First-principles data

FeNiSi(112) surface [No. 62]
functional: r2SCAN
electron work function: 4.76 eV

Ca2Ir6B [Fm-3m]
functional: r2SCAN
formation energy per atom: -0.26 eV atom⁻¹

B8O [No. 8]
functional: r2SCAN
shear modulus: 200 GPa
elastic modulus (E): 458 GPa

Mg2ZnAs2 [No. 156]
functional: r2SCAN+rVV10
formation energy per atom: -0.60 eV atom⁻¹